DFT results

With PBE0-D3(BJ)//ωB97X-D3(BJ), we obtain for gas-phase abstraction from HfF₄ by atomic hydrogen to form HfF₃ and HF (remark: the same calculation in ωB97M-V missed its lab check on transition metals' reaction enthalpies; strong spin-orbit coupling is left out) an enthalpy change from reactants to products at 298 K of 93.9 kJ/mol.

Calculations on the gas-phase reaction AlBr2I → AlBrI + Br with ωB97M-V//PBE0-D3(BJ) (remark: not checked against measurements) yield a molar enthalpy of reaction at 298 K of 399.0 kJ/mol.

Calculations on the gas-phase reaction MoCl5 + Si(OSiH3)3 → MoCl4 + SiCl(OSiH3)3 (second reactant: a molecular model of an E′ centre, which is a threefold Si with an unpaired electron; surface modeled: silica) with ωB97M-V//ωB97X-D3(BJ) (remark: not checked against measurements) yield an enthalpy change from reactants to products at 298 K of -350.3 kJ/mol, a reaction Gibbs free energy (T = 100 °C, p = 1 bar) of -345.6 kJ/mol, a reaction Gibbs free energy (T = 200 °C, p = 1 bar) of -344.0 kJ/mol, a reaction Gibbs free energy (T = 300 °C, p = 1 bar) of -342.3 kJ/mol and a reaction Gibbs free energy (T = 400 °C, p = 1 bar) of -340.6 kJ/mol.

Calculations on the gas-phase reaction NbH3Cp2 → NbH2(cyclo[CCHCHCHCH])Cp + H2 with ωB97M-V//PBE0-D3(BJ) (remark: not checked against measurements) yield a molar enthalpy of reaction at 298 K of 264.7 kJ/mol.

Calculations on the gas-phase reaction TaCp(CO)4 → Ta(CO)4 + Cp with r²SCAN+rVV10//PBE0-D3(BJ) (remark: not checked against measurements) yield a molar enthalpy of reaction at 298 K of 492.7 kJ/mol.

Calculations on the gas-phase reaction cyclo[C(CH(CH3)2)CH2CH2C(CH3)CHCH] → cyclo[C(CH3)CH2CH2C(CHCH3)CHCH] + CH3 with r²SCAN+rVV10//PBE0-D3(BJ) yield a molar enthalpy of reaction at 298 K of 238.4 kJ/mol.

With rev-vdW-DF2//PBE0-D3(BJ), we obtain for the gas-phase reaction Al(CH3CH(CH2)CH3)2Br → AlH(CH3CH(CH2)CH3)Br + CH3C(CH2)CH3 (remark: the same calculation in ωB97M-V missed its lab check) a molar enthalpy of reaction at 298 K of 99.0 kJ/mol.

Calculations on the gas-phase protolysis Si(CH3)3(N(CH3)2) + N2H4 → Si(CH3)3(NHNH2) + HN(CH3)2 with PW6B95-D3(BJ)//ωB97X-D3(BJ) yield an enthalpy change from reactants to products at 298 K of -2.5 kJ/mol.

With ωB97M-V//ωB97X-D3(BJ), we obtain for the gas-phase oxidative addition Rh(C2H4)(acac) + CH3CH2I → Rh(C2H4)(C2H5)(acac)I (acac: acetylacetonate) (remark: this method missed its lab check on transition metals' reaction enthalpies) an enthalpy change from reactants to products at 298 K of -138.6 kJ/mol, a reaction Gibbs free energy (T = 100 °C, p = 1 bar) of -67.6 kJ/mol, a reaction Gibbs free energy (T = 200 °C, p = 1 bar) of -48.1 kJ/mol, a reaction Gibbs free energy (T = 300 °C, p = 1 bar) of -28.8 kJ/mol and a reaction Gibbs free energy (T = 400 °C, p = 1 bar) of -9.5 kJ/mol.

Calculations on the gas-phase reaction TiEt4 → TiHEt3 + C2H4 with PBE0-D3(BJ) (remark: not checked against measurements) yield a reaction enthalpy change, ΔH_rxn (298 K) of 147.3 kJ/mol and a molar reaction entropy Δ_rS_m at 298 K and 1 bar of 147 J/(mol K).

With r²SCAN+rVV10//PBE0-D3(BJ), we obtain for the gas-phase reaction Al(CH3)2Cl → Al(CH3)2 + Cl (remark: not checked against measurements) a molar enthalpy of reaction at 298 K of 506.0 kJ/mol.

Calculations on the gas-phase reaction CH3CH(CH3)OH → CH3CHCH2 + H2O with ωB97M(2)//PBE0-D3(BJ) (remark: not checked against measurements) yield a molar enthalpy of reaction at 298 K of 57.7 kJ/mol.

With rev-vdW-DF2//PBE0-D3(BJ), we obtain for the gas-phase reaction Ir(MeCp)(chd) → IrH(chd) + cyclo[C(CH2)CHCHCHCH] (chd: 1,3-cyclohexadiene) (remark: not checked against measurements) a molar enthalpy of reaction at 298 K of 334.4 kJ/mol.

Calculations on the gas-phase reaction TeH(NHMe) → TeH2 + HN=CH2 with ωB97M(2)//PBE0-D3(BJ) (remark: not checked against measurements) yield a reaction enthalpy change, ΔH_rxn (298 K) of 52.1 kJ/mol.

With r²SCAN-D4//PBE0-D3(BJ), we obtain for the gas-phase reaction Ga(Me-amd)3 + H2O → Ga(OH)(Me-amd)2 + HMe-amd (Me-amd: N,N'-dimethylacetamidinato) (remark: not checked against measurements) a reaction enthalpy change, ΔH_rxn (298 K) of 3.6 kJ/mol.

With ωB97M(2)//PBE0-D3(BJ), we obtain for the gas-phase reaction BMe2(iPr) → BHMe2 + propene (remark: not checked against measurements) a reaction enthalpy change, ΔH_rxn (298 K) of 122.3 kJ/mol.

With CCSD(T)//PBE0-D3(BJ), we obtain for the gas-phase reaction SiH2(NEt2)2 → SiH3(NEt2) + EtN=CHMe (remark: not checked against measurements) a reaction enthalpy change, ΔH_rxn (298 K) of 140.9 kJ/mol.

With PW6B95-D3(BJ)//ωB97X-D3(BJ), we obtain for the formation of MoO(OH)Cl₂I from MoO₂Cl₂ and HI via gas-phase addition (remark: not checked against measurements) an enthalpy change from reactants to products at 298 K of -2.5 kJ/mol.

With PBE0-D3(BJ), we obtain for the gas-phase reaction SnH3(tBu) → SnH4 + Me2C=CH2 (remark: not checked against measurements) a reaction enthalpy change, ΔH_rxn (298 K) of 87.9 kJ/mol and a molar reaction entropy Δ_rS_m at 298 K and 1 bar of 150 J/(mol K).

With ωB97M(2)//PBE0-D3(BJ), we obtain for the gas-phase reaction RhI3 + SiH4 → RhHI2 + SiH3I (remark: not checked against measurements; a ground state's spin is unsure) a reaction enthalpy change, ΔH_rxn (298 K) of 1.4 kJ/mol.

Calculations on the gas-phase reaction ZnMe(vinyl) → ZnHMe + C2H2 with ωB97M(2)//PBE0-D3(BJ) (remark: not checked against measurements) yield a reaction enthalpy change, ΔH_rxn (298 K) of 159.0 kJ/mol.

With r²SCAN-D4//PBE0-D3(BJ), we obtain for the gas-phase reaction GeMe3(vinyl) → GeHMe3 + C2H2 (remark: not checked against measurements) a reaction enthalpy change, ΔH_rxn (298 K) of 176.1 kJ/mol.

With ωB97M-V//PBE0-D3(BJ), we obtain for the gas-phase reaction Ga(nBu)Cl2 → GaHCl2 + C4H8 (C4H8: 1-butene) (remark: not checked against measurements) a reaction enthalpy change, ΔH_rxn (298 K) of 120.9 kJ/mol, a ΔrG (298 K, 1 bar) of 71 kJ/mol, a ΔrG (500 K, 1 bar) of 34 kJ/mol and a ΔrG (700 K, 1 bar) of -3 kJ/mol.

Calculations on the gas-phase reaction Mo(OMe)5 → MoH(OMe)4 + HCHO with PBE0-D3(BJ) (remark: not checked against measurements) yield a reaction enthalpy change, ΔH_rxn (298 K) of 203.0 kJ/mol and a molar reaction entropy Δ_rS_m at 298 K and 1 bar of 166 J/(mol K).